First-principles data

At the DFT (PBEsol) level, K2HgSiSe4 [No. 121] (ε_[001] = +2.4%, uniaxial) shows a strain energy per atom of 3.245 meV/atom and a σ_uniaxial (tensile > 0) of 1.636 GPa.

According to DFT (PBEsol), NaCaLaBr6 [P3] (-2.25% biaxial strain in the (11-20) plane) has a strain energy per atom of 4.618 meV/atom and a ⟨σ_∥⟩ (tension positive) of -1.202 GPa.